| formula | symmetry | case | method | remark | maximum traction under rigid separation (estimated at the r2SCAN peak-traction opening) [GPa] |
|---|---|---|---|---|---|
| tetragonal BTO | P4mm | brittle cleavage parallel to the (101) crystallographic plane, tetragonal perovskite, both surfaces O-terminated, interplanar spacing 0.05 Å at the cut | PBEsol on rescaled r²SCAN geometries | not checked against measurements; in r2SCAN the structure is unstable, or nearly so, even before it's strained | 23.1 |